## GeSiO4 in #4, (001) biaxial strain, ε = -1%
PBEsol results
cell length a: 4.943 Å
b: 4.983 Å
c-axis lattice parameter: 7.042 Å
ρ_calc: 3.153 g/cm^3
average distance from each atom to its closest neighbor: 1.665 Å
shortest bond length from Ge to its first coordination sphere: 1.744 Å

## Li5TaSe5 in C2/m
MACE-MPA-0 (machine-learned potential) results
remark: without LO-TO splitting
maximum zone-center phonon frequency (no LO-TO splitting): 352 1/cm

## CuCoPtNi in #47, (100) biaxial strain, ε = +1.5%
LDA results
net magnetic moment μ: 0.65 μ_B/atom

## Ag2PdH4 in I4/mmm
rSCAN results
theoretical energy gap: 0.00 eV

## WO3 in #221, uniaxial strain ∥ [001]: +2%, transverse dimensions constant
MACE-MPA-0 (machine-learned potential) results
strain energy: 9.073 meV atom⁻¹
σ (uniaxial, tension positive): 9.800 GPa

## TiCoGe in #189, (0001) biaxial strain, ε = +0.8%
PBEsol results
density of states N(E) averaged over approximately EF ± 0.2 eV: 0.825 states/eV per atom
DOS spin polarization near EF: 11.16 %
maximum spin magnetic moment on a single atom: 0.259 μB
strain energy: 1.068 meV atom⁻¹
mean biaxial stress (tension positive): 1.642 GPa

## SnSi2O6 in #5, at 16 gigapascals
LDA results
maximum first-shell bond length around oxygen: 1.652 Å
(V − V0)/V0: -26.75 %

## Al3InP4 in P-43m, -0.5% biaxial strain in the (001) plane
PBEsol results
electron band mass: 0.47 m0

## Pt3NiGeSi3 in Pm
PBE results
density of states N(E) averaged over approximately EF ± 0.2 eV: 0.280 states/eV per atom

## W3MoTe8 in #25
GLLB-SC results
remark: doubtful
electron band mass: 0.46 m0

## PbSnHfTiO6 in #216
PBE results
directional harmonic mean hole mass ⟨1/mh*⟩⁻¹: 0.411 m0

## Zn5Se4Te in I-4m2
PBE results
cell length a: 4.127 Å
c-axis lattice parameter: 29.04 Å
ρ_calc: 5.172 g/cm^3
average distance from each atom to its closest neighbor: 2.511 Å